Calculated properties

## bare Al(111) surface, Co atom (in C6H5CoO; bonded to 6 C, and to 3 Al of the surface) of the adsorbed product of the step CoCp(CO)2 → Co(C5H5)(CO)* + CO*, adsorption density 0.91 nm⁻²
PBEsol ΔSCF on r²SCAN+rVV10 geometries results
remark: its lab check passed, but had no case like this; its calibration, in a metal, may not carry over; the product may have lower forms; less sure for a transition metal in a compound
Co 2p3/2 BE (vs. E$_F$, one-point calibration to experiment): 779.18 eV

## bare CoSi2(111), ending in a Si-Co-Si trilayer, Co atom (bonded to 4 C and Co) of intact adsorbed Co2(CO)8, coverage 0.91 per nm²
r²SCAN ΔSCF on r²SCAN+rVV10 geometries results
remark: its lab check passed, but had no case like this; its calibration, in a metal, may not carry over; at best metastable, as a reacted form is lower; a charge-transfer final state, so the main line may lie higher; less sure for a transition metal in a compound
Co 2p3/2 BE (vs. E$_F$, one-point calibration to experiment): 780.41 eV

## bare Co(0001) surface, surface Co atom (bonded to H and 9 Co; level with the adsorbate-free surface's top heavy atom; one of 2 alike) beside reacted SiH3Cl (split into ClH2Si (on Co) and H (on Co)), adsorption density 1.19 nm⁻²
PBEsol ΔSCF on r²SCAN+rVV10 geometries results
remark: its lab check passed, but had no case like this; its calibration, in a metal, may not carry over; other products may be lower; about the mean of a spin-split line
Co 2p3/2 BE (vs. E$_F$, one-point calibration to experiment): 778.18 eV

## pristine (101) facet of anatase TiO$_2$, Co atom (bonded to 7 C) of intact adsorbed CoCp(CO)2, adsorption density 0.86 nm⁻²
HSE06 ΔSCF on r²SCAN+rVV10 geometries results
remark: its lab check passed, but had no case like this; its calibration, in a metal, may not carry over; less sure for a transition metal in a compound
Co 2p3/2 core ionization energy (relative to the vacuum level of the surface with no adsorbate, calibrated using one experimental peak): 786.34 eV

## bare Pt(111) surface, Co atom (in C6H5CoO; bonded to 6 C, and to 2 Pt of the surface) of the adsorbed product of the step CoCp(CO)2 → Co(C5H5)(CO)* + CO*, adsorption density 0.94 nm⁻²
RPBE ΔSCF on r²SCAN+rVV10 geometries results
remark: its lab check passed, but had no case like this; not fully relaxed in its magnetic state; its calibration, in a metal, may not carry over; the product may have lower forms; less sure for a transition metal in a compound
Co 2p3/2 BE (vs. E$_F$, one-point calibration to experiment): 778.62 eV

## bare Ru(0001), Co atom (bonded to 10 C) of intact adsorbed CoCp2, coverage 0.99 per nm²
PBEsol ΔSCF on r²SCAN+rVV10 geometries results
remark: its lab check passed, but had no case like this; may be in another magnetic state; its calibration, in a metal, may not carry over; less sure for a transition metal in a compound
Co 2p3/2 BE (vs. E$_F$, one-point calibration to experiment): 778.29 eV

## clean NiSi(010) surface (indexed in Pnma with b as the shortest axis), Co atom (bonded to 3 C, and to 2 Si and 2 Ni of the surface) of intact adsorbed CoCp(CO)2, adsorption density 0.89 nm⁻²
r²SCAN ΔSCF on r²SCAN+rVV10 geometries results
remark: its lab check passed, but had no case like this; the thin slab distorts; the surface is metastable, as it has a lower form; partly dissociated, with a bond stretched by over 18%; its calibration, in a metal, may not carry over; less sure for a transition metal in a compound
Co 2p3/2 BE (vs. E$_F$, one-point calibration to experiment): 779.00 eV

## clean AlN(10$\bar{1}$0), Co atom (in C12H10Co2O6; bonded to 6 C) of reacted dicobalt hexacarbonyl tert-butylacetylene (rearranged), adsorption density 0.59 nm⁻²
PBEsol ΔSCF on r²SCAN+rVV10 geometries results
remark: its lab check passed, but had no case like this; its calibration, in a metal, may not carry over; other products may be lower; less sure, as electrons probably drifted into a level that the hole pulls down; less sure for a transition metal in a compound
Co 2p3/2 core ionization energy (relative to the vacuum level of the surface with no adsorbate, calibrated using one experimental peak): 785.72 eV